DFT results

Calculations on Cu3VO5 (C2/m, monoclinic) with r2SCAN+U yield a volumetric mass density of 5.16 g cm⁻³ and an E_compound − E_competing phases of 81 meV atom⁻¹.

Calculations on Ca2Sc2O5 (C2/m, monoclinic) with r²SCAN yield an enthalpy of formation of -3.54 eV per atom.

Calculations on NiCr3O6 (P-1, triclinic) with r2SCAN+U yield a volumetric mass density of 5.34 g cm⁻³ and an E_compound − E_competing phases of 31 meV atom⁻¹.

With r2SCAN+rVV10, we obtain for V3PdSb3 (P21, monoclinic) a net magnetic moment μ of 0.00 Bohr magnetons per atom.

Calculations on MgScZrN3 (P3m1, trigonal) with r2SCAN for the defects, against the other code's G0W0 band edges yield a p-type doping limit above the G0W0 VBM of 1.80 eV and an n-type Fermi-level limit below the G₀W₀ conduction band edge of 0.20 eV.

With r2SCAN with independent particles and G0W0's gap, we obtain for ordered ZnTe0.5Se0.5 (P-4m2, tetragonal) (gap: G0W0, wavelength: 480, thickness: 500) a polarization anisotropy of the absorption onset of 0.09 eV, an α(480 nm) of 3.32 per μm, a maximum theoretical power conversion efficiency (PCE) of a solar absorber layer 500 nm thick of 15.1 % and an ion-clamped dielectric constant within the independent-particle approximation (IPA) of 6.53.

With r²SCAN, we obtain for KCo3Ru4O12 (P-1) (remark: the magnetic order is undecided) a maximum local magnetic moment of 2.51 μ_B, a magnetisation μ0M of 0.20 T, an absolute spin polarisation at the Fermi level of 100 % and an energy gain of the FM state over the most stable alternative spin configuration of -16 meV per magnetic atom.

With r²SCAN, we obtain for MnCu2 (Pmma) a maximum local magnetic moment of 3.68 μ_B, a magnetisation μ0M of 0.00 T, an absolute spin polarisation at the Fermi level of 0.00 % and an energy gain of the FM state over the most stable alternative spin configuration of -247 meV per magnetic atom.